formula & symmetry & case & method & electronic DOS in a window of about ±0.4 eV centered on the Fermi energy [states/eV per atom] \\
\hline
WB2 & R-3m & Ti substituting for W, 25% Ti & BLYP & 0.265 \\